Calculated properties

When an O atom (bonded to 3 Ga; 2.98 Å from the defect) at an O vacancy (charge 0; the missing O was bonded to 1 In, 1 Ga and 2 Zn; nearest metals Ga at 1.6 Å, Zn at 1.8 Å, In at 2.2 Å, Zn at 2.6 Å and Ga at 3.5 Å) in low-density a-InGaZnO4 (ρ = 5.53 g/cm³) is calculated with LAK on r2SCAN geometries (remark: such values missed their lab check; a learned potential made the glass), the ¹⁷O QCC (C_Q) is 4.89 MHz.

When an O atom (bonded to 2 In, 1 Ga and 1 Zn at 1.89 to 2.28 Å) in amorphous InGaZnO_x (In/Ga/Zn molar ratio 2/1/1) (quenched sample no. 2, free of defects) is calculated with HSE06 on r2SCAN geometries (remark: such values missed their lab check; a learned potential made the glass), the ¹⁷O QCC (C_Q) is -2.11 MHz.

When an O atom (bonded to 3 In and 1 Zn at 2.11 to 2.30 Å) in amorphous ternary oxide containing indium and zinc in a mole ratio of 1 to 1 (quenched sample no. 2, free of defects) is calculated with r²SCAN (remark: such values missed their lab check; a learned potential made the glass), the ¹⁷O QCC (C_Q) is 2.61 MHz and the asymmetry parameter of the nuclear quadrupole interaction is 0.84.

When an O atom (bonded to 1 In and 2 Ga; 3.12 Å from the defect) at an O vacancy holding one H (charge +1; as H on metal; the missing O was bonded to 3 Ga; nearest metals Ga at 1.8 Å, Ga at 2.3 Å, Ga at 2.8 Å, Ga at 3.0 Å and Ga at 3.1 Å) in amorphous InGaZnO_x (In/Ga/Zn molar ratio 1/4/1) is calculated with LAK on r2SCAN geometries (remark: such values missed their lab check; a learned potential made the glass), the ¹⁷O QCC (C_Q) is 5.03 MHz.

When an O atom (bonded to 3 In and 1 Zn; to 3 In without the defect; 3.15 Å from the defect) at interstitial H (charge -1; as a hydroxyl; nearest metals Zn at 2.6 Å, In at 2.7 Å, In at 2.8 Å, In at 3.0 Å and Ga at 3.2 Å) in amorphous InGaZnO_x (In/Ga/Zn molar ratio 2/2/1) is calculated with r²SCAN (remark: such values missed their lab check; a learned potential made the glass; metals trap two of the electrons, and in HSE06 such forms are almost never as stable as charge +1; includes a lasting rearrangement of the glass), the ¹⁷O QCC (C_Q) is -2.87 MHz and the asymmetry parameter of the nuclear quadrupole interaction is 0.82.

We ran r²SCAN on an O atom (bonded to 3 In and 1 Ga; 2.83 Å from the defect) at interstitial H (charge -1; as H on metal; nearest metals Ga at 1.5 Å, Ga at 3.0 Å, In at 3.0 Å, Ga at 3.1 Å and Ga at 3.2 Å) in amorphous ternary oxide containing indium and gallium in a mole ratio of 3 to 1 (remark: such values missed their lab check; a learned potential made the glass; usually not the lowest form at this charge) and found that its ¹⁷O QCC (C_Q) is -1.39 MHz and its asymmetry parameter of the nuclear quadrupole interaction is 0.88.

We ran LAK on r2SCAN geometries on an O atom (bonded to 1 In, 1 Ga and 2 Zn; to 1 In, 1 Ga and 1 Zn without the defect; 2.77 Å from the defect) at interstitial H (charge -1; as a hydroxyl; nearest metals Zn at 2.3 Å, Ga at 2.5 Å, In at 2.7 Å, In at 2.7 Å and In at 2.7 Å) in amorphous InGaZnO_x (In/Ga/Zn molar ratio 3/2/1) (remark: such values missed their lab check; a learned potential made the glass; it may ionize in a larger cell; metals trap two of the electrons, and in HSE06 such forms are almost never as stable as charge +1; includes a lasting rearrangement of the glass) and found that its ¹⁷O QCC (C_Q) is 2.79 MHz.

When an O atom (bonded to 4 In; 3.45 Å from the defect) at an O vacancy (charge 0; the missing O was bonded to 3 In and 1 Ga; nearest metals In at 2.1 Å, In at 2.1 Å, Ga at 2.2 Å, In at 2.4 Å and In at 2.6 Å) in amorphous InGaZnO_x (In/Ga/Zn molar ratio 3/1/1) is calculated with LAK on r2SCAN geometries (remark: such values missed their lab check; a learned potential made the glass; it may ionize in a larger cell), the ¹⁷O QCC (C_Q) is -2.53 MHz.

We ran r²SCAN on an O atom (bonded to 2 Ga and 1 Zn; 3.08 Å from the defect) at an O vacancy (charge +2; the missing O was bonded to 2 Ga and 2 Zn; nearest metals Ga at 2.2 Å, Ga at 2.4 Å, Zn at 2.5 Å, Zn at 2.7 Å and Ga at 3.0 Å) in amorphous Ga-Zn oxide (Ga:Zn = 5:1) (remark: such values missed their lab check; a learned potential made the glass; includes a lasting rearrangement of the glass) and found that its ¹⁷O QCC (C_Q) is 5.52 MHz and its asymmetry parameter of the nuclear quadrupole interaction is 0.24.

When an O atom (bonded to 4 In; 3.50 Å from the defect) at interstitial H (charge -1; as a hydroxyl; nearest metals In at 2.6 Å, In at 2.7 Å, In at 3.0 Å, In at 3.1 Å and In at 3.2 Å) in amorphous-phase In2O3 is calculated with LAK on r2SCAN geometries (remark: such values missed their lab check; a learned potential made the glass; it may ionize in a larger cell; metals trap two of the electrons, and in HSE06 such forms are almost never as stable as charge +1; includes a lasting rearrangement of the glass), the ¹⁷O QCC (C_Q) is 1.29 MHz.

We ran LAK on r2SCAN geometries on an O atom (bonded to 1 In, 1 Ga and 1 Zn; 3.86 Å from the defect) at interstitial H (charge +1; as a hydroxyl; nearest metals Ga at 2.4 Å, Zn at 2.5 Å, Ga at 3.2 Å, In at 3.3 Å and In at 3.6 Å) in amorphous InGaZnO_x (In/Ga/Zn molar ratio 1/1/2) (remark: such values missed their lab check; a learned potential made the glass) and found that its ¹⁷O QCC (C_Q) is 4.67 MHz.

When an O atom (bonded to 1 In, 1 Ga and 2 Zn; 3.69 Å from the defect) at interstitial H (charge +1; as a hydroxyl; nearest metals In at 2.5 Å, In at 2.7 Å, In at 2.8 Å, Zn at 2.8 Å and In at 2.9 Å) in amorphous InGaZnO_x (In/Ga/Zn molar ratio 2/1/2) is calculated with HSE06 on r2SCAN geometries (remark: such values missed their lab check; a learned potential made the glass; includes a lasting rearrangement of the glass), the ¹⁷O QCC (C_Q) is -4.03 MHz.

We ran r2SCAN with semicore states on an O atom (bonded to 2 In and 1 Zn at 1.92 to 2.06 Å) in amorphous InGaZnO_x (In/Ga/Zn molar ratio 2/1/3) (quenched sample no. 1, free of defects) (remark: such values missed their lab check; a learned potential made the glass) and found that its ¹⁷O QCC (C_Q) is 5.13 MHz.

When an O atom (bonded to 1 In, 1 Ga and 1 Zn; 3.31 Å from the defect) at an O vacancy (charge 0; the missing O was bonded to 1 Ga and 3 Zn; nearest metals Ga at 1.6 Å, Zn at 1.6 Å, Zn at 1.9 Å, Zn at 2.5 Å and Zn at 3.3 Å) in amorphous InGaZnO_x (In/Ga/Zn molar ratio 1/3/6) is calculated with LAK on r2SCAN geometries (remark: such values missed their lab check; a learned potential made the glass), the ¹⁷O QCC (C_Q) is 4.93 MHz.

When an O atom (bonded to 3 Ga at 1.84 to 1.94 Å) in amorphous In-Ga-Zn oxide (In:Ga:Zn = 4:2:3) (defect-free, quenched sample 4) is calculated with HSE06 on r2SCAN geometries (remark: such values missed their lab check; a learned potential made the glass), the ¹⁷O QCC (C_Q) is 4.61 MHz.

We ran r²SCAN on an O atom (bonded to 2 In and 1 Ga; 3.73 Å from the defect) at an O vacancy holding one H (charge -1; as H on metal; the missing O was bonded to 3 In and 1 Ga; nearest metals Ga at 1.7 Å, In at 1.8 Å, In at 2.5 Å, Ga at 3.6 Å and Ga at 3.7 Å) in amorphous In-Ga oxide (In:Ga = 1:1) (remark: such values missed their lab check; a learned potential made the glass; metals trap two of the electrons, and in HSE06 such forms are almost never as stable as charge +1) and found that its ¹⁷O QCC (C_Q) is 3.78 MHz and its asymmetry parameter of the nuclear quadrupole interaction is 0.34.

We ran HSE06 on r2SCAN geometries on an O atom (bonded to 2 In and 2 Zn; 3.07 Å from the defect) at interstitial H (charge -1; as a hydroxyl; nearest metals Zn at 2.6 Å, In at 2.7 Å, In at 2.8 Å, Zn at 2.9 Å and Zn at 2.9 Å) in amorphous ternary oxide containing indium and zinc in a mole ratio of 1 to 3 (remark: such values missed their lab check; a learned potential made the glass; it may ionize in a larger cell; metals trap two of the electrons, and in HSE06 such forms are almost never as stable as charge +1; the sign means little, as η is near 1) and found that its ¹⁷O QCC (C_Q) is -2.22 MHz.

When an O atom (bonded to 1 In and 2 Zn; 3.36 Å from the defect) at interstitial H (charge +1; as a hydroxyl; nearest metals Zn at 2.5 Å, Zn at 2.5 Å, Zn at 2.5 Å, Ga at 3.2 Å and Ga at 3.2 Å) in amorphous In-Ga-Zn oxide (In:Ga:Zn = 1:2:1) is calculated with LAK on r2SCAN geometries (remark: such values missed their lab check; a learned potential made the glass), the ¹⁷O QCC (C_Q) is 4.12 MHz.

When an O atom (bonded to 2 In, 1 Ga and 1 Zn at 1.91 to 2.25 Å) in amorphous InGaZnO_x (In/Ga/Zn molar ratio 1/3/2) (quenched sample no. 5, free of defects) is calculated with r2SCAN with semicore states (remark: such values missed their lab check; a learned potential made the glass), the ¹⁷O QCC (C_Q) is -2.82 MHz.

We ran r²SCAN on an O atom (bonded to 1 Ga and 3 Zn; 3.42 Å from the defect) at interstitial H (charge +1; as a hydroxyl; nearest metals Zn at 2.3 Å, Zn at 2.4 Å, Ga at 2.5 Å, Zn at 2.5 Å and Zn at 2.6 Å) in amorphous ternary oxide containing gallium and zinc in a mole ratio of 1 to 2 (remark: such values missed their lab check; a learned potential made the glass; the sign means little, as η is near 1) and found that its ¹⁷O QCC (C_Q) is -2.08 MHz and its asymmetry parameter of the nuclear quadrupole interaction is 0.91.

We ran HSE06 on r2SCAN geometries on an O atom (bonded to 1 In and 3 Zn; 3.05 Å from the defect) at an O vacancy holding one H (charge +1; as H on metal; the missing O was bonded to 2 In, 1 Ga and 1 Zn; nearest metals Ga at 2.0 Å, In at 2.3 Å, In at 2.5 Å, Zn at 2.5 Å and In at 3.4 Å) in amorphous In-Ga-Zn oxide (In:Ga:Zn = 5:1:3) (remark: such values missed their lab check; a learned potential made the glass) and found that its ¹⁷O QCC (C_Q) is 1.51 MHz.